Ti3RhC (space group Imma, no. 74) | r2SCAN | ρλ product along the least favorable axis: 14.3 ×10⁻¹⁶ Ω m²
RhPtAuIn (space group Pmmm, no. 47) | r2SCAN | ρλ product along the least favorable axis: 11.0 ×10⁻¹⁶ Ω m²
Zr3Co4Ga2 (space group C2/m, no. 12) | r2SCAN | ρλ product along the least favorable axis: 41.6 ×10⁻¹⁶ Ω m²
Sr2Pd2Ge (space group C2/c, no. 15) | r2SCAN | ρλ product along the least favorable axis: 34.9 ×10⁻¹⁶ Ω m²
hR24-WB3 (space group R-3m) | r2SCAN | ρλ product along the least favorable axis: 32.2 ×10⁻¹⁶ Ω m²
MgNi2In2 (space group P-3m1, no. 164) | r2SCAN | ρλ product along the least favorable axis: 11.1 ×10⁻¹⁶ Ω m²
Sr2SnGeTe5 (space group Cmc21, no. 36) | r2SCAN+rVV10 | ρλ product along the least favorable axis: 326 ×10⁻¹⁶ Ω m²
YScPtAu (space group P4mm, no. 99) | r2SCAN | ρλ product along the least favorable axis: 10.2 ×10⁻¹⁶ Ω m²
La2MgAl2 (space group P4/mbm, no. 127) | r2SCAN | ρλ product along the least favorable axis: 32.6 ×10⁻¹⁶ Ω m² | spin polarization P of the electric current: -17 %
Pd5Sn7 (space group C2, no. 5) | r2SCAN | ρλ product along the least favorable axis: 35.9 ×10⁻¹⁶ Ω m²
VRhGa (space group P63/mmc, no. 194) | r2SCAN | ρλ product along the least favorable axis: 44.2 ×10⁻¹⁶ Ω m²
ZrNb3B4 (space group Pmm2, no. 25) | r2SCAN | ρλ product along the least favorable axis: 29.9 ×10⁻¹⁶ Ω m²
AgTa3S6 (space group P63/mcm, no. 193) | r2SCAN | ρλ product along the least favorable axis: 223 ×10⁻¹⁶ Ω m²
LaSi5 (space group C2/m, no. 12) | r2SCAN | ρλ product along the least favorable axis: 133 ×10⁻¹⁶ Ω m²
La2Ni3AlGe4 (space group P-4m2, no. 115) | r2SCAN | ρλ product along the least favorable axis: 40.2 ×10⁻¹⁶ Ω m²
NiPd3Ge4 (space group Pm, no. 6) | r2SCAN | ρλ product along the least favorable axis: 20.2 ×10⁻¹⁶ Ω m²
Co4Ni15Ge (space group P4/mmm, no. 123) | r2SCAN | ρλ product along the least favorable axis: 15.6 ×10⁻¹⁶ Ω m² | spin polarization P of the electric current: 56 %
Ca2HfTaN4 (space group P2/m, no. 10) | r2SCAN | ρλ product along the least favorable axis: 20.1 ×10⁻¹⁶ Ω m²
SrAuZn2Al (space group Imm2, no. 44) | r2SCAN | ρλ product along the least favorable axis: 18.0 ×10⁻¹⁶ Ω m²
TiTa3Cr8 (space group R3m) | r2SCAN | ρλ product along the least favorable axis: 13.1 ×10⁻¹⁶ Ω m²
ordered SnAs0.75P0.25 (space group P4/mmm, no. 123) | r2SCAN | ρλ product along the least favorable axis: 9.94 ×10⁻¹⁶ Ω m²
bismuth (space group Cmmm, no. 65) | r2SCAN+rVV10 | ρλ product along the least favorable axis: 19.1 ×10⁻¹⁶ Ω m²
Sr5Zn2In (space group I4/mcm, no. 140) | r2SCAN | ρλ product along the least favorable axis: 85.0 ×10⁻¹⁶ Ω m² | spin polarization P of the electric current: 20 %
Nb4Ru4Ir5 (space group I4/m, no. 87) | r2SCAN | ρλ product along the least favorable axis: 22.1 ×10⁻¹⁶ Ω m²